Computed values

r2SCAN run on RbPd2P2 in P4/mmm finished: square root of the Fermi-surface average of v_F² = 4.20 10⁵ m/s, plasma frequency along the a axis = 4.75 eV, plasma frequency for light polarized along b = 4.75 eV, c-axis plasma frequency = 1.16 eV, intermediate-to-minimum plasma frequency ratio = 4.1
r2SCAN run on WC-type WN finished: square root of the Fermi-surface average of v_F² = 7.64 10⁵ m/s, plasma frequency along the a axis = 8.43 eV, plasma frequency for light polarized along b = 8.43 eV, c-axis plasma frequency = 8.79 eV
r2SCAN run on In₃S₄ in Cmmm finished: square root of the Fermi-surface average of v_F² = 10.87 10⁵ m/s, plasma frequency along the a axis = 4.23 eV, plasma frequency for light polarized along b = 3.84 eV, c-axis plasma frequency = 4.29 eV
r2SCAN run on CdBiSr₂O₆ in P2₁/c finished: square root of the Fermi-surface average of v_F² = 1.42 10⁵ m/s, plasma frequency along the a axis = 1.26 eV, plasma frequency for light polarized along b = 1.37 eV, c-axis plasma frequency = 1.28 eV
r2SCAN run on FeTcV₂ in Fm3̄m finished: square root of the Fermi-surface average of v_F² = 3.99 10⁵ m/s
r2SCAN run on Sn₂In₂Sb₃ in R3̄m finished: square root of the Fermi-surface average of v_F² = 10.24 10⁵ m/s, plasma frequency along the a axis = 5.99 eV, plasma frequency for light polarized along b = 5.99 eV, c-axis plasma frequency = 5.62 eV
r2SCAN run on Al₂Ti₆O in P3̄m1 finished: square root of the Fermi-surface average of v_F² = 1.41 10⁵ m/s, plasma frequency along the a axis = 1.26 eV, plasma frequency for light polarized along b = 1.26 eV, c-axis plasma frequency = 1.86 eV
r2SCAN run on CuTa4Te4 in Pbam finished: square root of the Fermi-surface average of v_F² = 2.01 10⁵ m/s, plasma frequency along the a axis = 0.89 eV, plasma frequency for light polarized along b = 1.06 eV, c-axis plasma frequency = 3.23 eV, Drude plasma frequency anisotropy ratio at the r2SCAN level (largest over second largest of the three axes) = 3.1
r2SCAN run on SnIrMg₂ in P6₃/mmc finished: square root of the Fermi-surface average of v_F² = 6.59 10⁵ m/s, plasma frequency along the a axis = 5.67 eV, plasma frequency for light polarized along b = 5.67 eV, c-axis plasma frequency = 2.39 eV
r2SCAN run on Al₄Cu in I4/mmm finished: square root of the Fermi-surface average of v_F² = 12.20 10⁵ m/s, plasma frequency along the a axis = 9.72 eV, plasma frequency for light polarized along b = 9.72 eV, c-axis plasma frequency = 8.23 eV
r2SCAN run on AuCd-type IrMo finished: square root of the Fermi-surface average of v_F² = 6.43 10⁵ m/s, plasma frequency along the a axis = 6.85 eV, plasma frequency for light polarized along b = 7.30 eV, c-axis plasma frequency = 6.55 eV
r2SCAN run on BaNb3S6 in P-62m finished: square root of the Fermi-surface average of v_F² = 3.06 10⁵ m/s, plasma frequency along the a axis = 2.37 eV, plasma frequency for light polarized along b = 2.37 eV, c-axis plasma frequency = 0.45 eV
r2SCAN run on Pd₂Ti₃LiO in Fd3̄m finished: square root of the Fermi-surface average of v_F² = 1.44 10⁵ m/s, plasma frequency along the a axis = 1.82 eV, plasma frequency for light polarized along b = 1.82 eV, c-axis plasma frequency = 1.82 eV
r2SCAN run on IrS₂ in P3̄m1 finished: square root of the Fermi-surface average of v_F² = 5.11 10⁵ m/s, plasma frequency along the a axis = 4.57 eV, plasma frequency for light polarized along b = 4.57 eV, c-axis plasma frequency = 3.35 eV, r2SCAN mean in-plane plasma frequency ωp,∥ = 4.57 eV
r2SCAN run on Sn₃In₄ in R3̄m finished: square root of the Fermi-surface average of v_F² = 12.35 10⁵ m/s, plasma frequency along the a axis = 8.73 eV, plasma frequency for light polarized along b = 8.73 eV, c-axis plasma frequency = 7.64 eV
r2SCAN run on Cu5Zn4Al in R-3m finished: square root of the Fermi-surface average of v_F² = 13.22 10⁵ m/s, plasma frequency along the a axis = 9.03 eV, plasma frequency for light polarized along b = 9.03 eV, c-axis plasma frequency = 8.29 eV